Computed values

Calculations on CsRbV<sub>2</sub>N<sub>4</sub> [F-43m] with DFT-PBEsol yield a formation energy per atom of -0.84 eV per atom.

Calculations on Ca<sub>2</sub>MoO<sub>5</sub> [C2] with SCAN yield a calculated VBM–CBM gap of 3.41 eV.

With PET-OMat-S (machine-learned potential), we obtain for Ca6ZrSe8 [Fm-3m] a formation energy per atom of -1.88 eV per atom.

Calculations on Ir<sub>3</sub>Cu [Pmmm] with DFT (r2SCAN) yield an intrinsic resistivity at 300 K of 11.6 μΩ cm.

Calculations on Ag2Na3H5 [C2/m] with hybrid DFT (HSE06) yield a formation energy per atom of 0.11 eV per atom.

In the lab, PtGa (B20, P213) shows a band gap of 0 eV (a metal, no gap). Calculations on PtGa [Pm-3m] with DFT (r2SCAN) yield a calculated VBM–CBM gap of 0.00 eV.

Calculations on Hf<sub>2</sub>Zr<sub>2</sub>O [P-3m1] with HSEsol yield a mean density of states in a window of roughly ±0.2 eV centred on E<sub>F</sub> of 0.497 states/eV per atom.

With PBE0, we obtain for AlBNP [Pmc21] (+1.5% biaxial strain in the (100) plane) a calculated VBM–CBM gap of 2.24 eV.

Calculations on ScPt<sub>2</sub>Sn [P4/mmm] with hybrid DFT (HSE06) yield a mean density of states in a window of roughly ±0.2 eV centred on E<sub>F</sub> of 0.344 states/eV per atom, an average Fermi velocity of 7.618 10⁵ m/s, an elastic modulus C<sub>11</sub> of 213.5 GPa, an elastic modulus C<sub>12</sub> of 101.7 GPa, an elastic modulus C<sub>13</sub> of 142.6 GPa and an elastic modulus C<sub>33</sub> of 208.9 GPa.

With rVV10, we obtain for ordered AgBr<sub>1.5</sub>Cl<sub>0.5</sub> [Pm] a formation energy per atom of -0.51 eV per atom.

With r²SCAN+D3(BJ), we obtain for LiK<sub>2</sub>AgO<sub>2</sub> [I4/mmm] a formation energy per atom of -1.22 eV per atom.

With r²SCAN+D3(BJ), we obtain for Hf<sub>2</sub>ZrTaSe<sub>2</sub>Te<sub>6</sub> [P1] a mean separation ⟨d⟩ between tantalum and its 6 closest neighbors of 2.752 angstrom.

Calculations on GaAlS<sub>3</sub> [R3c] with MS-PBEl yield an average electron effective mass of 0.22 mₑ.

Calculations on NbTe<sub>2</sub>Br<sub>2</sub> [P-1] ((001) in-plane biaxial strain of +4.5%) with r²SCAN+D3(BJ) yield a maximum first-shell bond length around bromine of 2.897 angstrom and a strain perpendicular to the (001) plane of -3.092 %.

Calculations on Cu3GeN [Pm-3m] with PET-MAD-S 1.6 (machine-learned potential) yield a formation energy per atom of 0.41 eV per atom.

With DFT (r2SCAN), we obtain for B<sub>2</sub>CTe [I-42d] a formation energy per atom of 0.46 eV per atom.